Simulation summary

Q: What does r²SCAN+rVV10 give for an Al atom (bonded to 3 C, and to 3 Rh of the surface) of intact adsorbed AlMe3 on bare Rh(111) (coverage 1.01 per nm²)?
A: The smallest bonded Al–C distance is 1.95 angstrom, the max. Al-C bond distance is 2.30 angstrom, the minimum Al–Rh bond distance to the substrate is 2.46 angstrom, the d_max(Al–Rh) to the surface is 2.47 angstrom and the height above the topmost non-hydrogen atom of the adsorbate-free surface is 2.0 angstrom.

Q: What does r²SCAN+rVV10 give for an Al atom (in C2H6Al; bonded to 2 C, and to 2 O of the surface) of reacted AlMe3 (split into C2H6Al (on O) and CH3 (on Si)) on non-crystalline SiO2 carrying 4.1 OH per nm² of surface (adsorption density 0.69 nm⁻²) (remark: one small patch, and a learned potential made the glass; the surface is metastable, as it has a lower form; other products may be lower)?
A: The smallest bonded Al–C distance is 1.96 angstrom, the max. Al-C bond distance is 1.97 angstrom, the minimum Al–O bond distance to the substrate is 1.75 angstrom, the d_max(Al–O) to the surface is 2.04 angstrom and the height above the topmost non-hydrogen atom of the adsorbate-free surface is -0.4 angstrom.

Q: What does r²SCAN+rVV10 give for an Al atom (bonded to 3 C, and to 3 Mo of the surface) of intact adsorbed AlMe3 on pristine Mo(110) (adsorption density 0.89 nm⁻²) (remark: at best metastable, as a reacted form is lower)?
A: The smallest bonded Al–C distance is 2.00 angstrom, the max. Al-C bond distance is 2.02 angstrom, the minimum Al–Mo bond distance to the substrate is 2.70 angstrom, the d_max(Al–Mo) to the surface is 2.73 angstrom and the height above the topmost non-hydrogen atom of the adsorbate-free surface is 2.2 angstrom.

Task: estimate the r²SCAN+rVV10 result for an Al atom (in C2H6Al; bonded to 2 C, and to 2 O of the surface) of reacted AlMe3 (split into C2H6Al (on O and Zn) and CH3 (on In)) on bare a-InGaZnO4 (adsorption density 0.86 nm⁻²) (remark: one small patch, and a learned potential made the glass; other products may be lower).
Answer: smallest bonded Al–C distance 1.95 angstrom, max. Al-C bond distance 2.09 angstrom, minimum Al–O bond distance to the substrate 1.80 angstrom, d_max(Al–O) to the surface 1.81 angstrom and height above the topmost non-hydrogen atom of the adsorbate-free surface -0.1 angstrom

Task: estimate the r²SCAN+rVV10 result for an Al atom (bonded to 2 C and Cl, and to N of the surface) of intact adsorbed AlMe2Cl on amorphous Si3N4 with 4.3 NH2 and 4.3 NH per nm² (coverage 0.86 per nm²) (remark: one small patch, and a learned potential made the glass; the surface is metastable, as it has a lower form).
Answer: smallest bonded Al–C distance 1.96 angstrom, max. Al-C bond distance 1.97 angstrom, bond length d(Al-Cl) 2.22 angstrom, adsorbate–substrate bond distance d(Al–N) 1.97 angstrom and height above the topmost non-hydrogen atom of the adsorbate-free surface 0.9 angstrom

Task: estimate the r²SCAN+rVV10 result for an Al atom (in C2H6Al; bonded to 2 C, and to 2 O of the surface) of reacted AlMe3 (split into C2H6Al (on Al and O) and CH3 (on Al)) on bare a-Al2O3 (adsorption density 0.90 nm⁻²) (remark: one small patch, and a learned potential made the glass; other products may be lower).
Answer: smallest bonded Al–C distance 1.93 angstrom, max. Al-C bond distance 2.06 angstrom, minimum Al–O bond distance to the substrate 1.81 angstrom, d_max(Al–O) to the surface 1.83 angstrom and height above the topmost non-hydrogen atom of the adsorbate-free surface 1.1 angstrom

Q: What does r²SCAN+rVV10 give for an Al atom (in C4H10Al; bonded to 2 C, and to 2 O of the surface) of the adsorbed product of the step O-H* + AlEt3 → O-AlEt2* + C2H6 on non-crystalline HfO2 carrying 6.7 OH per nm² of surface (adsorption density 0.84 nm⁻²) (remark: one small patch, and a learned potential made the glass; the product may have lower forms)?
A: The smallest bonded Al–C distance is 1.96 angstrom, the max. Al-C bond distance is 1.99 angstrom, the minimum Al–O bond distance to the substrate is 1.82 angstrom, the d_max(Al–O) to the surface is 1.85 angstrom and the height above the topmost non-hydrogen atom of the adsorbate-free surface is 0.3 angstrom.

Task: estimate the r²SCAN+rVV10 result for an Al atom (in C2H6Al; bonded to 2 C, and to 2 O of the surface) of reacted AlMe3 (split into C2H7AlO (with OH from the slab, on O) and CH3 (on Si)) on Si(100)(2×1) with 0.5 ML OH and 0.5 ML H paired on each dimer, with OH confined to one side of the row (adsorption density 0.85 nm⁻²) (remark: other products may be lower).
Answer: smallest bonded Al–C distance 1.96 angstrom, max. Al-C bond distance 1.97 angstrom, minimum Al–O bond distance to the substrate 1.75 angstrom, d_max(Al–O) to the surface 1.93 angstrom and height above the topmost non-hydrogen atom of the adsorbate-free surface 0.9 angstrom